Compound & System & Functional & Result \\
\hline
gas-phase adduct of CuI with CH$_3$OH preceding oxidative addition to form CuH(CH$_3$O)I & singlet & ωB97X-D3(BJ) & S − S(separated reactants) at 298 K and 1 bar -129.7 J/(mol K); total Hirshfeld charge of the reactant 1 fragment -0.21 e \\
reactant-side complex (gas-phase ligand exchange, Ti(CH$_3$)Cl$_3$ + AlI$_3$ → TiCl$_3$I + Al(CH$_3$)I$_2$) & singlet & ωB97X-D3(BJ) & S − S(separated reactants) at 298 K and 1 bar -170.7 J/(mol K); length of the extra chlorine-aluminum bond connecting the two reaction partners 2.21 angstrom; order of the additional chlorine-aluminum bond between the two reacting species from Mayer analysis 0.78; total Hirshfeld charge of the reactant 1 fragment 0.01 e \\